We ran r²SCAN on an ordered alloy with P on 1 of 8 N sites in AlN (P63mc) (wurtzite structure, neutral Al8N7P cell of symmetry P3m1, in tension along [0001], other stresses relaxed) and found that its shortest Al–N bond length at peak stress among bonds present in the unstrained crystal is 1.9 Å, its d_max(Al–N) at peak stress over pairs that are neighbors at zero strain is 2.36 Å, its shortest Al–P bond length at peak stress among bonds present in the unstrained crystal is 2.22 Å and its d_max(Al–P) at peak stress over pairs that are neighbors at zero strain is 2.36 Å.